{"compound": "orthorhombic SnAg2S2Te", "space_group": "Cmc21, No. 36", "method": "DFT (r2SCAN)", "ΔH_f [eV atom⁻¹]": -0.26}
{"compound": "Cd6S5Te", "space_group": "P3m1", "method": "PET-OMat-S (machine-learned potential)", "V/N [Å³/atom]": 27.7}